Calculated properties

According to HSE06, interstitial O near the interface of amorphous HfO2 on amorphous In2O3 (0.3 Å into the amorphous HfO2 from interface 2, bonded to 1 Hf + 2 O at charge +2, bonded to 3 Hf at charge -2, Fermi level at the VBM of amorphous In2O3, against O2 molecules) (remark: one site in one model; includes a wider rearrangement of the stack; its depth differs with its charge; not checked against measurements) has a formation energy (q = -2) of 4.23 eV.